First-principles data

Task: estimate the r2SCAN result for MgPt in P4/mmm.
Answer: mean atomic volume 15.5 Å³ per atom

Q: What does r2SCAN give for CsPt4P2 in Cmmm?
A: The mean atomic volume is 20.8 Å³ per atom.

Q: What does r2SCAN give for Li4TmCuO4 in C2/m?
A: The mean atomic volume is 9.8 Å³ per atom.

Q: What does r²SCAN+rVV10 give for NaScI3 in P6322?
A: The mean atomic volume is 34.8 Å³ per atom.

Task: estimate the HSE06+D3 result for PbHg2SeS2 in C2.
Answer: mean atomic volume 24.7 Å³ per atom

Task: estimate the r²SCAN+rVV10 result for SrBi2O4 in R-3m.
Answer: mean atomic volume 19.1 Å³ per atom

Task: estimate the r²SCAN+rVV10 result for La5ThIn2 in P4/mmm.
Answer: mean atomic volume 31.6 Å³ per atom

Task: estimate the r2SCAN result for CaTi3N4 in R-3m.
Answer: mean atomic volume 10.4 Å³ per atom

Q: What does r2SCAN give for SiS4 in I-42d?
A: The mean atomic volume is 27.2 Å³ per atom.

Q: What does HSE06 give for Bi(CN2)F in Pmmm?
A: The mean atomic volume is 18.9 Å³ per atom.

Task: estimate the PBEsol result for BaMgTa2O6 in Fm-3m.
Answer: mean atomic volume 13.0 Å³ per atom

Task: estimate the PBEsol result for InO in I4/mmm.
Answer: mean atomic volume 18.1 Å³ per atom